First-principles data

- trigonal Zn5MgTe6 [P3m1, trigonal]: PBEsol bulk modulus 47 GPa
- tetragonal SnTaTiHf [P4mm, tetragonal]: r²SCAN+SOC ΔHf -0.24 eV per atom
- Zr2TiHfN4 [I4/mmm]: r2SCAN ΔHf -1.95 eV per atom
- Ta2Ge3 [I4/mmm]: LDA electronic DOS in a window of about ±0.2 eV centered on the Fermi energy 0.441 states/eV per atom